Hf2NbMn8Al(11-20) slab (P3m1)
functional: r2SCAN
surface energy: 2.02 J m⁻²

SrNiGe3(101) slab (I4mm), no spin
functional: r2SCAN
surface energy: 0.93 J m⁻²

ferroelectric LiNbO3(01-12) slab
functional: r2SCAN
surface energy: 0.89 J m⁻²

NdTh2N3(010) slab (Fddd)
functional: r2SCAN
surface energy: 1.06 J m⁻²

CuAl5 (P4/mmm), (103) surface
functional: r2SCAN+rVV10
surface energy: 1.10 J m⁻²

Fe3CoGa (R-3m), (11-20) surface
functional: r2SCAN
surface energy: 2.15 J m⁻²

Föppl-structure Li2O2(20-21) slab
functional: r2SCAN
remark: may be polar
surface energy: 0.98 J m⁻²

orthorhombic perovskite BaHfS3(010) slab
functional: r2SCAN+rVV10
remark: may be polar
surface energy: 0.78 J m⁻²

InV2O5(110) slab (Cmcm)
functional: r2SCAN
surface energy: 1.03 J m⁻²

ZrSnO4(110) slab (Cmmm)
functional: r2SCAN+rVV10
surface energy: 1.59 J m⁻²

Bi8NiAl7(BO3)16(201) slab (C2)
functional: r2SCAN
remark: may be polar
surface energy: 1.02 J m⁻²

ErIrP(101) slab (Pnma)
functional: r2SCAN
surface energy: 1.24 J m⁻²